r²SCAN gives PuSc2Na3Se6 in #12 a 3d-projected electron count per Sc site in the occupied bands of 1.6, a 6d-projected electron count per Pu site in the occupied bands of 2.1, a 5f-projected electron count per Pu site in the occupied bands of 5.3, a VBM-referenced center of mass of the occupied Pu 5f partial DOS of -0.61 eV, a 4p-projected electron count per Se site in the occupied bands of 4.8 and a VBM-referenced center of mass of the occupied Se 4p partial DOS of -2.61 eV.

r2SCAN+rVV10 gives C16H8Cl2CuN2O4 in P21 a 2p-projected electron count per C site in the occupied bands of 2.5, a VBM-referenced center of mass of the occupied C 2p partial DOS of -5.61 eV, a 2p-projected electron count per O site in the occupied bands of 4.6, a VBM-referenced center of mass of the occupied O 2p partial DOS of -4.06 eV, a 3p-projected electron count per Cl site in the occupied bands of 5.1 and a VBM-referenced center of mass of the occupied Cl 3p partial DOS of -3.50 eV.

r²SCAN gives PtKCsF6 in #163 a 5p-projected electron count per Cs site in the occupied bands of 6.0, a VBM-referenced center of mass of the occupied Cs 5p partial DOS of -5.76 eV, a 3p-projected electron count per K site in the occupied bands of 6.0, a VBM-referenced center of mass of the occupied K 3p partial DOS of -10.99 eV, a 5d-projected electron count per Pt site in the occupied bands of 7.4 and a VBM-referenced center of mass of the occupied Pt 5d partial DOS of -2.94 eV.

r2SCAN+U predicts that BaV2O14H2Se4 in #14 has a 5p-projected electron count per Ba site in the occupied bands of 5.9, a VBM-referenced center of mass of the occupied Ba 5p partial DOS of -11.54 eV, a 3d-projected electron count per V site in the occupied bands of 3.0, a VBM-referenced center of mass of the occupied V 3d partial DOS of -3.18 eV, a 1s-projected electron count per H site in the occupied bands of 0.3 and a VBM-referenced center of mass of the occupied H 1s partial DOS of -7.70 eV.

r2SCAN+rVV10 predicts that Ga2AgCuPo2Se2 in #5 has a 4p-projected electron count per Ga site in the occupied bands of 1.8, a 6p-projected electron count per Po site in the occupied bands of 4.3, an occupied Po 6p band center relative to the Fermi level of -2.77 eV, a 4p-projected electron count per Se site in the occupied bands of 4.6 and an occupied Se 4p band center relative to the Fermi level of -3.70 eV.

r²SCAN gives In5MgLa2 in #139 a 5d-projected electron count per La site in the occupied bands of 2.6, an occupied La 5d band center relative to the Fermi level of -1.88 eV, a 4f-projected electron count per La site in the occupied bands of 0.1, an occupied La 4f band center relative to the Fermi level of -1.28 eV, a 5s-projected electron count per In site in the occupied bands of 1.2 and an occupied In 5s band center relative to the Fermi level of -5.20 eV.

r²SCAN gives Hg3Rb4F10 in #139 a 4p-projected electron count per Rb site in the occupied bands of 6.0, a VBM-referenced center of mass of the occupied Rb 4p partial DOS of -9.09 eV, a 5d-projected electron count per Hg site in the occupied bands of 9.9, a VBM-referenced center of mass of the occupied Hg 5d partial DOS of -4.44 eV, a 2p-projected electron count per F site in the occupied bands of 5.8 and a VBM-referenced center of mass of the occupied F 2p partial DOS of -2.81 eV.

r²SCAN predicts that NaBa3Y3Si6O20 in Ama2 has a 5p-projected electron count per Ba site in the occupied bands of 5.9, a VBM-referenced center of mass of the occupied Ba 5p partial DOS of -9.96 eV, a 4d-projected electron count per Y site in the occupied bands of 1.1, a VBM-referenced center of mass of the occupied Y 4d partial DOS of -2.38 eV, a 3p-projected electron count per Si site in the occupied bands of 0.9 and a VBM-referenced center of mass of the occupied Si 3p partial DOS of -3.75 eV.

r²SCAN gives WBaTeO5F2 in #14 a 5p-projected electron count per Ba site in the occupied bands of 5.9, a VBM-referenced center of mass of the occupied Ba 5p partial DOS of -10.19 eV, a 5d-projected electron count per W site in the occupied bands of 3.1, a VBM-referenced center of mass of the occupied W 5d partial DOS of -4.15 eV, a 5s-projected electron count per Te site in the occupied bands of 1.4 and a VBM-referenced center of mass of the occupied Te 5s partial DOS of -7.83 eV.

r²SCAN predicts that Sn3PtRh4La2 in #115 has a 5d-projected electron count per La site in the occupied bands of 2.0, an occupied La 5d band center relative to the Fermi level of -2.49 eV, a 4f-projected electron count per La site in the occupied bands of 0.2, an occupied La 4f band center relative to the Fermi level of -1.74 eV, a 4d-projected electron count per Rh site in the occupied bands of 8.4 and an occupied Rh 4d band center relative to the Fermi level of -2.33 eV.

r2SCAN+rVV10 predicts that Mo2ZrO8 in #12 has a 4d-projected electron count per Zr site in the occupied bands of 1.6, a VBM-referenced center of mass of the occupied Zr 4d partial DOS of -3.18 eV, a 4d-projected electron count per Mo site in the occupied bands of 3.4, a VBM-referenced center of mass of the occupied Mo 4d partial DOS of -3.78 eV, a 2p-projected electron count per O site in the occupied bands of 4.7 and a VBM-referenced center of mass of the occupied O 2p partial DOS of -2.05 eV.

r2SCAN+rVV10 predicts that cubic N2O4 in #204 has a 2p-projected electron count per N site in the occupied bands of 2.0, a VBM-referenced center of mass of the occupied N 2p partial DOS of -7.31 eV, a 2p-projected electron count per O site in the occupied bands of 4.2 and a VBM-referenced center of mass of the occupied O 2p partial DOS of -4.12 eV.